SrFeAgP (space group P4/nmm) by DFT (r2SCAN) → shear modulus μ 25.8 GPa, E 67.3 GPa, Poisson's ratio σ 0.31, mass per unit volume 5.62 g/cm3, K 56.7 GPa, universal elastic anisotropy index 2.2
Bi3O4F (space group P2/c) by r²SCAN shifted to the HSE06 gap → n (E ∥ b, λ = 589 nm) 2.17, refractive index n at 38° from [100] (λ = 589 nm) 2.20, 589 nm refractive index for polarization 30° off the c-axis 2.25
MgTiCu2 (space group Fm-3m) by DFT (r2SCAN) → imaginary part of the interband dielectric function at 0.5 eV 59, imaginary part of the interband dielectric function at 0.75 eV 47, imaginary part of the interband dielectric function at 1 eV 34, imaginary part of the interband dielectric function at 1.25 eV 20, imaginary part of the interband dielectric function at 1.5 eV 17, imaginary part of the interband dielectric function at 2 eV 13
BiSnMoO6 (space group P42nm) by r²SCAN+U → Mo spin moment magnitude (with SOC) 0.54 Bohr magnetons, net spin moment μS from a spin-orbit calculation 0.99 μB per formula unit
LiAg3O2 (space group Ibam) by r²SCAN shifted to the HSE06 gap → refractive index at 589 nm for light polarized along a 2.68, n (E ∥ b, λ = 589 nm) 2.78, refractive index along the c axis at 589 nm 2.77
Ba2AgNpS5 (space group Cmc21) by r²SCAN+rVV10 → magnetization M 0.00 μB/atom
LaRhIrAl5 (space group Imm2) by DFT (r2SCAN) (remark: metallic, and in good metals electrons carry most of the heat) → K/G 2.05, longitudinal sound velocity 5.03 km s⁻¹, vt 2.74 km s⁻¹, average acoustic velocity 3.05 km s⁻¹, Debye characteristic temperature 344 K, minimal lattice thermal conductivity (k_min) 0.84 W/(m·K)
CoNi5Cu2 (space group I4/mmm) by DFT (r2SCAN) → 3d-projected local density of states at the Fermi level per eV per cobalt atom 0.81, 3d-projected local density of states at the Fermi level per eV per nickel atom 0.58, 3d-projected local density of states at the Fermi level per eV per copper atom 0.16
Ti2TaB4 (space group Immm) by DFT (r2SCAN) → average Bader volume of Ti 9.7 Å3, average Bader volume of Ta 11.4 Å3, average Bader volume of B 9.6 Å3
Y2Ir3Si (space group P63/mmc) by DFT (r2SCAN) → density of states at the Fermi level with spin-orbit coupling 0.59 per eV per atom, cohesive energy Ec including the spin-orbit interaction 6.32 eV atom⁻¹
SrCa2Zn6 (space group P6/mmm) by DFT (r2SCAN) → σ_abs/V for a small spherical nanoparticle in water at λ = 400–700 nm 42 μm²/μm³, σ_abs/V for a small spherical nanoparticle in water at λ = 700–1350 nm 3.8 μm²/μm³
Cr5Se6 (space group P-31c) by DFT (r2SCAN) → mean net atomic charge of Cr from Bader analysis 1.17 e, mean net atomic charge of Se from Bader analysis -0.97 e